First-principles data

Q: What does DFT-PBEsol give for Hg2TeS (R-3m)?
A: The cell volume per atom is 24 Å³/atom.

Q: What does DFT (LDA) give for trigonal ordered Rb0.5Li1.5O (P-3m1)?
A: The harmonic mean of the directional hole effective masses is 5.854 mₑ.